Computed values

Calculations on Zr3La in contact with a-HfO2 with DFT (r2SCAN) (remark: a learned potential made the glass; this method failed a lab check: effective work function on HfO₂) yield an effective work function of 3.275 eV.